Ca2Hf7O16 (R-3, #148) was studied in evGW0 from r2SCAN, where its minimum direct band gap (evGW0) equals 6.81 eV.
Within r²SCAN, the (1 1 6) surface of BeZnGe2As4 (P-42c, #112) is found to have a surface energy σ of 0.84 J m⁻².
Within PBEsol, BaSc4Ir3Zn (P4/nmm, #129) is found to have a mass per unit volume of 8.73 g/cc, an energy relative to competing phases of 65 meV per atom and a N(EF) of 0.40 per eV per atom.
Within r2SCAN+rVV10, the (2 1 3) surface of CuMg2ScTe4 (I-4, #82) (remark: may be polar) is found to have a surface energy σ of 0.54 J m⁻².
Rh2GeAs (Pmn21, #31) was studied in r²SCAN, where its rigidity modulus equals 84 GPa and its tensile modulus equals 218 GPa.
Within r²SCAN, Y3IrGe2 (Cmcm, #63) is found to have a mass per unit volume of 7.45 g/cc, an energy relative to competing phases of 61 meV per atom, a crystal binding energy relative to isolated atoms of 5.48 eV/atom and a N(EF) of 0.69 per eV per atom.
Within r2SCAN+rVV10, NaNb4W2Bi (P4/nmm, #129) is found to have a ΔEf of -0.01 eV/atom.
The (102) surface of BaSrPd4Si4 (P4/mmm) was studied in r²SCAN, where its surface energy σ equals 0.88 J m⁻².